gaseous SeO(OH)2, name: dihydroxooxoselenium
functional: ωB97M-V//ωB97X-D3(BJ)
Se-centred 4p character of the orbital holding the additional electron in the fragmented anion: 52 %
O-centred 2p character of the orbital holding the additional electron in the fragmented anion: 45 %
RMS orbital radius r_rms of the additional electron in the fragmented negative ion: 1.6 Å